DFT results

Rb₂AsO₃F (space group Pnma) by r²SCAN → average partial charge on rubidium by Bader partitioning 0.89 e, average partial charge on arsenic by Bader partitioning 2.75 e, average partial charge on oxygen by Bader partitioning -1.26 e, average partial charge on fluorine by Bader partitioning -0.76 e